DFT results

Crystal; Symmetry; Theory; Bulk modulus [GPa]
hexagonal Au₂Al₂Sn; P6₃/mmc; DFT-r2SCAN; 104
rhombohedral Ba₂Hf₇O₁₆; R3̄; DFT-r2SCAN; 197
triclinic C₁₄H₂₄Cl₂N₄O₁₀; P1̄; r2SCAN+rVV10; 20
orthorhombic LaAuAl; Pnma; DFT-r2SCAN; 68
MnPdRuO6; C2/c; r2SCAN+U; 162
TaRuRhZn; F-43m; DFT-r2SCAN; 247
orthorhombic Ru₂PdAl₃; Cmmm; DFT-r2SCAN; 207
orthorhombic HfBi₂; Pnnm; r2SCAN+rVV10; 80